We ran HSE06 on r2SCAN+rVV10 geometries on an unsupported (101) nanosheet comprising 8 cationic layers of orthorhombic Pca21-ZrO2 (polar axis c, 1 × (3 O replaced with 2 N) at each surface per 37 Å² cell, surfaces named by the polarization of the cut) (remark: not checked against measurements; the film left that phase as it relaxed, and what it became depends on the search) and found that its vacuum level step across the film (positive-polarization side minus negative-polarization side) is 0.01 eV. We ran PBEsol on r2SCAN+rVV10 geometries on an unsupported (011) nanosheet comprising 8 cationic layers of orthorhombic Pca21-Hf0.5Zr0.5O2 (c-axis polarization, Hf and Zr occupying alternate planes, 1×2 lateral cell, adsorbed OH⁻ on the positive face and H⁺ on the negative face, each at a coverage of 1 per 75 Å²) (remark: not checked against measurements; sensitive to the arrangement of H) and found that its vacuum level step across the film (positive-polarization side minus negative-polarization side) is -0.11 eV.